TiW3O8 (P63mc), temperature: 300, grain: 50
functional: Boltzmann equation in PET-MAD, on a structure that the potential relaxed and DFT didn't
κ<sub>l</sub>,avg (grain size 50 nm, 300 K, MLIP-BTE): 4.55 W/(m K)

PbPt2O6 (P-31m), temperature: 300, grain: 50
functional: Boltzmann equation in PET-MAD, on a structure that the potential relaxed and DFT didn't
κ<sub>l</sub>,avg (grain size 50 nm, 300 K, MLIP-BTE): 5.09 W/(m K)

W<sub>5</sub>MoO<sub>12</sub> (#19), temperature: 300, grain: 50
functional: Boltzmann equation in PET-MAD, on a structure that the potential relaxed and DFT didn't
κ<sub>l</sub>,avg (grain size 50 nm, 300 K, MLIP-BTE): 4.73 W/(m K)

HgGa2SiAs4 (I-42m), temperature: 300, grain: 50
functional: Boltzmann equation in PET-MAD, on a structure that the potential relaxed and DFT didn't
κ<sub>l</sub>,avg (grain size 50 nm, 300 K, MLIP-BTE): 3.34 W/(m K)

ScPdBi (#216), temperature: 300, grain: 50
functional: Boltzmann equation in PET-MAD, on a structure that the potential relaxed and DFT didn't
κ<sub>l</sub>,avg (grain size 50 nm, 300 K, MLIP-BTE): 3.44 W/(m K)

AgGaGe<sub>2</sub>P<sub>4</sub> (#82), temperature: 300, grain: 50
functional: Boltzmann equation in PET-MAD, on a structure that the potential relaxed and DFT didn't
κ<sub>l</sub>,avg (grain size 50 nm, 300 K, MLIP-BTE): 4.23 W/(m K)

MnO (F-43m), temperature: 300, grain: 50
functional: Boltzmann equation in PET-OMat, on a structure that the potential relaxed and DFT didn't
κ<sub>l</sub>,avg (grain size 50 nm, 300 K, MLIP-BTE): 15.79 W/(m K)

BaFe<sub>3</sub>NiAs<sub>12</sub> (#148), temperature: 300, grain: 50
functional: Boltzmann equation in PET-MAD, on a structure that the potential relaxed and DFT didn't
κ<sub>l</sub>,avg (grain size 50 nm, 300 K, MLIP-BTE): 4.32 W/(m K)